Within r2SCAN+rVV10, threefold-coordinated Si atom bonded to two Si and one O, close to the SiO2/Si(001) interface (1.2 Å into the Si from interface 1, total charge 0, reaction: Si• + NH3 → Si-NH2 + H) (remark: one path at one site in one model; the released atom ends up bonded, not free; an end point may not be fully relaxed; not checked against measurements) is found to have an energy of the reaction-path starting point relative to the neutral dangling bond and NH3 at infinite separation of -0.31 eV.
a Si dangling bond (backed by two C and one N) near the interface of nitrided SiO2 on 4H-SiC(11-20) (0.6 Å into the 4H-SiC from interface 2, total charge 0, reaction: Si• + NH3 → Si-NH2 + H) was studied in HISS (remark: one path at one site in one model; the bonds that change differ from those named; an end point may not be fully relaxed; not checked against measurements), where its energy of the reaction-path starting point relative to the neutral dangling bond and NH3 at infinite separation equals -0.42 eV, its ETS relative to neutral DB + NH3(g) equals 1.39 eV and its FS energy referenced to the separated reactants, neutral dangling bond and gas-phase NH3 equals 0.64 eV.
Within HSE06 hybrid DFT, a Si dangling bond back-bonded to two O atoms and one Si atom near the SiO2/Si0.75Ge0.25(110) interface (Si0.75Ge0.25 strained to Si) (1.4 Å into the amorphous SiO2 from interface 1, total charge 0, reaction: Si• + NH3 → Si-NH2 + H) (remark: one path at one site in one model; the released atom ends up bonded, not free; an end point may not be fully relaxed; not checked against measurements) is found to have an energy of the reaction-path starting point relative to the neutral dangling bond and NH3 at infinite separation of 0.48 eV.